Calculated properties

Na<sub>7</sub>Sb<sub>6</sub>S<sub>13</sub> (R-3), element: Sb; r2SCAN+rVV10; span of antimony-121 isomer shifts δ over all sites: 0.00 mm/s; quadrupolar coupling at the ¹²¹Sb nucleus: 4.89 mm/s